Simulation summary

HSE06 (relaxed in HSE06) gives an H at an O vacancy site in amorphous Sn Zn oxide with Sn and Zn in the atomic ratio 2:1 (remark: a learned potential made the glass; not checked against measurements) a standard deviation among sites of the energy per H to fill the vacancy from gaseous H2, empty vacancy at q = 0, filled vacancy at q = +1, Fermi level at the conduction band edge of 0.49 eV and a standard deviation among sites of the energy per H to fill the vacancy from gaseous H2, empty vacancy at q = +2, filled vacancy at q = +1, Fermi level at the conduction band edge of 0.41 eV.